DFT results

1. Al7N3Sb2As2 (P1), on the lattice of Ga7N3Sb2As2: HSE06 calculated band gap 1.3 eV
2. YGG (yttrium gallium garnet): HSE06 calculated band gap 5.4 eV [experiment: band gap 6.6 eV (garnet, 298 K)]
3. CsS$_{3}$F (R3m, no. 160): HSE06 calculated band gap 3.0 eV
4. thiophosphoryl fluoride (Pmn2$_{1}$, no. 31), at 2 GPa: HSE06+D3 calculated band gap 6.1 eV
5. WTlCl$_{6}$ (F$\bar{4}$3m, no. 216): vdW-DF3-opt1 calculated band gap 0.0 eV
6. Ba$_{2}$CoZnO$_{2}$S$_{2}$ (P3m1, no. 156), +1.2% biaxial strain in the (0001) plane: PBEsol+DMFT calculated band gap 2.0 eV
7. S$_{2}$As$_{2}$O$_{9}$ (P2$_{1}$/c, no. 14), at 1 GPa: HSE06+D3(BJ) calculated band gap 6.0 eV
8. Mn$_{2}$Ni$_{2}$Au (P4/mbm, no. 127), on the lattice of Ti2Ni2Au: HSE06 calculated band gap 0.0 eV
9. Nb$_{2}$PtAg$_{3}$ (Pmm2, no. 25): r2SCAN calculated band gap 0.0 eV
10. Hf$_{5}$Bi$_{4}$ (I4/m, no. 87), +0.8% biaxial strain in the (001) plane: HSE06 calculated band gap 0.0 eV
11. Rh$_{2}$In$_{2}$Sn (P$\bar{3}$m1, no. 164): HISS calculated band gap 0.0 eV
12. C$_{7}$H$_{6}$ClNO$_{4}$S (P$\bar{1}$, no. 2), -1.5% uniaxial strain along [001]: HSE06+D3(BJ) (remark: doubtful: the cell may not be fully relaxed) calculated band gap 3.6 eV